Task: estimate the r2SCAN result for BAs:Te (F-43m, [Te] = 1.1×10²¹ cm⁻³, 3.12% of the As sublattice) (ordered array of charge-neutral dopants, undoped r2SCAN cell parameters, dopant point group -43m) (remark: not checked against measurements).
Answer: ⟨dNN⟩ around Te 2.220 Å, Te off-center displacement 0.00 Å and average nearest-neighbor distance of the replaced atom in the undoped crystal 2.072 Å